formula, symmetry, case, method, remark, "vertical excitation energy from the VBM to the defect level, initial charge state +1 [eV]"
monoclinic HfO2, P21/c, "Al on Hf's site next to interstitial H, net spin 1 μB at charge +1 and 0 μB at charge 0", HISS, the same atoms are lower as another defect; the host also self-traps holes; such values missed their lab check, 2.37